First-principles data

Ag₂VO(P₂O₇) in P2₁/c / r2SCAN+U / opposite-spin valence band edge below the VBM: 0.12 eV / fully spin-polarised energy range at the bottom of the conduction band: 0.04 eV
Cu3MnS4 in P-43m / DFT (r2SCAN) / average electron effective mass: 3.20 m_e